Computed values

Rb4AuBr3 in Cmmm, no. 65, neutral Au vacancy (V_Au), calculated in a cell of 32 atoms by HISS => calculated maximum bandgap in the neighbourhood of the Fermi energy 3.148 eV, calculated E_LUMO − E_HOMO 0.550 eV, net spin magnetization integrated over the cell 1 μ_B, maximum local spin moment 0.021 μ_B
BiCrS3 in P-1, no. 2, Sn substitutional on Bi (Sn_Bi), 1/6 substitution by r2SCAN+rVV10 (remark: doubtful: the moment doesn't fit the electron count, so bands are partly filled on this k-mesh) => calculated maximum bandgap in the neighbourhood of the Fermi energy 0.237 eV, calculated E_LUMO − E_HOMO 0.000 eV